DFT results

Within PBE, the (110) chalcopyrite CuInTe$_2$ surface (6.7 Å thick layer) is found to have a conduction band minimum below the vacuum level of 4.30 eV.